Calculated properties

| Compound | Symmetry | Case | Method | Remark | Isotropic ²⁹Si hyperfine coupling a [MHz] | Axial ²⁹Si hyperfine coupling b (A∥ = a + 2b) [MHz] |
|---|---|---|---|---|---|---|
| 3C-carborundum | F-43m, cubic | interstitial Si (Si_i), 3C polytype, charge +3, spin 1/2, about C3v symmetry, nucleus: Si with 4 C at 1.81 to 2.00 Å and 1 Si at 2.38 Å, 2.38 Å from the atom with the most spin, mean of 3 alike | PBEsol on HSE06 geometries | the cell is far too small for this state; the isotropic part lacks core polarization | -1.58 | -0.40 |
| diamond cubic Si | Fd-3m | interstitial Ca, charge 0, spin 1, about C3v symmetry, nucleus: Si with 4 Si at 2.34 to 2.36 Å, 4.56 Å from the atom with the most spin, mean of 6 alike | HSE06 hybrid DFT | probably depends on the cell's size; rough, as it's sensitive to the k-mesh; the isotropic part lacks core polarization | -17.3 | 0.07 |